gas-phase dissociative electron attachment e⁻ + InMe(OSiMe3) → In(OSiMe3)⁻ + CH3
functional: CCSD(T)//ωB97X-D3(BJ)
remark: not checked against measurements
thermodynamic threshold energy at 0 K: 0.24 eV

gas-phase dissociative electron attachment e⁻ + Y(NHMe)3 → Y(NHMe)2⁻ + NHMe
functional: ωB97M-V//ωB97X-D3(BJ)
remark: not checked against measurements
thermodynamic threshold energy at 0 K: 3.08 eV

gas-phase dissociative electron attachment e⁻ + PtHMe(cod) → PtMe(cod) + H⁻, cod: 1,5-cyclooctadiene
functional: r2SCAN-D4//ωB97X-D3(BJ)
remark: not checked against measurements
thermodynamic threshold energy at 0 K: 2.77 eV

gas-phase ion-pair formation e⁻ + Ti(OMe)3(OSiMe3) → Ti(OMe)3⁺ + OSiMe3⁻ + e⁻
functional: B2GP-PLYP-D3(BJ)//ωB97X-D3(BJ)
remark: not checked against measurements
thermodynamic threshold energy at 0 K: 8.49 eV

the gas-phase ion-pair formation e⁻ + ZrF4(CO) → ZrF4⁻ + CO⁺ + e⁻
functional: CCSD(T)//ωB97X-D3(BJ)
remark: not checked against measurements
thermodynamic threshold energy at 0 K: 13.73 eV

gas-phase dissociative electron attachment e⁻ + CoCp(N2) → Co(N2) + Cp⁻
functional: CCSD(T)//ωB97X-D3(BJ)
remark: not checked against measurements; some of this molecule's thresholds have a large triples correction; a ground state's spin is unsure
thermodynamic threshold energy at 0 K: 2.34 eV

gas-phase dissociative ionization e⁻ + NiCl2(NCMe) → NiCl2⁺ + MeCN + 2 e⁻, NCMe: acetonitrile
functional: CCSD(T)//ωB97X-D3(BJ)
remark: not checked against measurements; a ground state's spin is unsure
thermodynamic threshold energy at 0 K: 12.55 eV

gas-phase dissociative ionization e⁻ + NbF5(SMe2) → NbF5⁺ + Me2S + 2 e⁻
functional: PBE0-D3(BJ)//ωB97X-D3(BJ)
remark: not checked against measurements
thermodynamic threshold energy at 0 K: 14.01 eV